Simulation summary

r²SCAN gives Si-site Re impurity at the 90-degree Shockley partial dislocation in Si (silicon) (Fd-3m) (Burgers vector 1/6⟨112⟩, line along ⟨110⟩, glide plane (111), core structure: glide set, with the double-period reconstruction, one defect per 15.4 Å of line) (remark: this method missed its lab check) an E_b to the dislocation (q = -1, E_b > 0 attractive) of 0.84 eV and an E_b to the dislocation (q = 0, E_b > 0 attractive) of 0.85 eV.
r²SCAN ΔSCF on r²SCAN+rVV10 geometries gives a surface Al atom (bonded to 3 N, and to C of the adsorbate; level with the adsorbate-free surface's top heavy atom; one of 2 alike) beside adsorbed Pt(MeCp)Me3 (with a ligand detached from its metal) on clean (10-10) surface of AlN (1.08 nm⁻² coverage) (remark: its lab check passed, but had no case like this; partly dissociated, with a bond stretched by over 18%) an Al 2p3/2 relative binding energy (substrate line set to zero) of 0.00 eV, an initial-state component of the Al 2p3/2 binding energy shift with respect to the substrate line of 0.13 eV and a ΔBE_final(Al 2p3/2) vs. substrate peak of -0.13 eV.
LAK on r²SCAN geometries gives a Zn atom (bonded to 5 O; to 4 O without the defect; 3.95 Å from the defect) at an O vacancy (charge 0; the missing O was bonded to 2 Ga and 2 Zn; nearest metals Ga at 1.6 Å, Ga at 1.8 Å, Zn at 2.5 Å, Zn at 2.6 Å and Zn at 2.8 Å) in amorphous GaZnO_x (Ga/Zn = 2/1) (remark: such values missed their lab check; a learned potential made the glass; the sign means little, as η is near 1) a ⁶⁷Zn C_Q of 20.4 MHz.
PBEsol on rescaled r²SCAN geometries predicts that argon trapped by the iridium vacancy in IrO2 (iridium oxide) (P4_2/mnm) (remark: not checked against measurements) has a common logarithm of the vacancy content per matrix atom that puts half of the Ar in Ar–vacancy complexes at 100 °C of -57.7, a common logarithm of the vacancy content per matrix atom that puts half of the Ar in Ar–vacancy complexes at 400 °C of -32.3 and a common logarithm of the vacancy content per matrix atom that puts half of the Ar in Ar–vacancy complexes at 800 °C of -20.6.
RPBE//r²SCAN+rVV10 predicts that a rearranged form of α-cristobalite SiO2(101) with NH2, after replacing 2.5 NH2 per nm² by F (1.63 nm² cell) (remark: the surface is metastable, as it has a lower form) has an E_vac(modified) − E_vac(unmodified), each relative to the potential deep in the slab of 1.21 eV.
r²SCAN+rVV10 predicts that the band of the Si-O stretch of O bonded to two Hf and Si (mixed with the symmetric N-C stretch of CH3 bonded to N; one mode per cell) at the reacting site after the step SiMe2(NMe2)2 → SiMe2(NMe2)* + NMe2* on m-HfO2(-111) surface without adsorbates (slab model with a cell area of 1.3 nm²) (remark: the product may have lower forms) has a mean length of the bonds involved in the stretch of 1.629 Å, an axial component of the bond's Cartesian interatomic force constant of 25.1 eV/Å² and a relative contribution of the named vibration to the band of 37 %.
PBEsol ΔSCF on r²SCAN+rVV10 geometries gives a surface N atom (bonded to 2 Si, and to C of the adsorbate; 0.3 Å below the adsorbate-free surface's top heavy atom) beside intact adsorbed Ru(EtCp)2 on bare β-Si3N4(0001) (coverage 0.67 per nm²) (remark: its lab check passed, but had no case like this; the surface is metastable, as it has a lower form; partly dissociated, with a bond stretched by over 18%) a N 1s core ionization energy (relative to the vacuum level of the surface with no adsorbate, calibrated using one experimental peak) of 403.03 eV and a N 1s relative binding energy (substrate line set to zero) of 0.22 eV.
ωB97X-D3(BJ) predicts that the gas-phase oxidative addition Ir(EtCp) + GeH4 → IrH(EtCp)(GeH3) has a product Ge-H distance for the bond that was broken of 2.70 Å, a residual Ge···H Mayer bond order in the product after cleavage of that bond of 0.04, a distance between the newly bonded Ir and Ge atoms in the product of 2.42 Å, a Mayer bond order between the newly bonded Ir and Ge atoms in the product of 0.95, a distance between the newly bonded Ir and H atoms in the product of 1.61 Å and a Mayer bond order between the newly bonded Ir and H atoms in the product of 0.91.
r²SCAN predicts that a Ga atom (bonded to 4 O; to 5 O without the defect; 3.80 Å from the defect) at interstitial H (charge -1; as a hydroxyl; nearest metals In at 2.4 Å, In at 2.5 Å, In at 2.5 Å, In at 2.6 Å and Ga at 3.0 Å) in amorphous In-Ga oxide (In:Ga = 2:1) (remark: not checked against measurements; a learned potential made the glass; metals trap two of the electrons, and in HSE06 such forms are almost never as stable as charge +1; includes a lasting rearrangement of the glass; without the cell's charged background, about 0.2 eV higher per unit of positive charge; with the core hole its sign may differ) has an initial-state Ga 1s binding energy relative to the average for gallium in the defect-free film of 0.27 eV and a Ga 1s BE shift (initial state only, same atom, defective minus pristine) of 0.10 eV.
RPBE on rescaled r²SCAN geometries gives diffusion of interstitial I in RuAl (ruthenium aluminide) (Pm-3m) (resting state: I_Al + kicked-out Al) (remark: not checked against measurements; the lowest interstitial has a host atom off its site, which may take a high barrier to reach; the small cell strains the interstitial, raising its energy; the small cell strains the saddle, raising its energy; reaching this path from the most stable site may cost more) a migration energy for three-dimensional diffusion excluding zero-point energy of 1.44 eV and a migration energy E_m for three-dimensional diffusion including r2SCAN ZPE of 1.43 eV.
r²SCAN gives an In atom (bonded to 6 O at 2.07 to 2.31 Å) in amorphous In-Ga-Zn oxide (In:Ga:Zn = 5:1:6) (defect-free, quenched sample 6) (remark: such values missed their lab check, which had only other elements; a learned potential made the glass) a ¹¹⁵In NQCC (C_Q) of -202 MHz and an EFG asymmetry parameter η of 0.50.
rev-vdW-DF2 gives the reaction CH3CH2OH* → CH2CH2OH* + H* on Mo(110) precovered with 1.7 PhEt per nm² (1.75 nm² cell, PhEt: ethylbenzene) (remark: this method missed its lab check on clean surfaces' barriers; the search may have missed a lower arrangement of the layer; the clean surface's cell may differ in width) an E_TS(covered) − E_TS(clean), both relative to the gas phase of 0.26 eV.